Calculated properties

Q: What does r²SCAN+SOC give for molybdenum-site vanadium in cubic CrMoNbTa [F-43m, no. 216] (1 of 8 replaced)?
A: The N(E) within ~0.4 eV of EF is 0.966 states/eV per atom.

Q: What does DFT (r2SCAN) give for titanium-site magnesium (site 1 of 2) in hexagonal AlCrTi4C2 [P-6m2, no. 187] (doped with 6.25% magnesium)?
A: The N(E) within ~0.4 eV of EF is 0.527 states/eV per atom, the DOS spin polarization near EF is 16.09 %, the total magnetic moment per cell is 8.489 μB and the maximum local spin moment is 3.172 μB.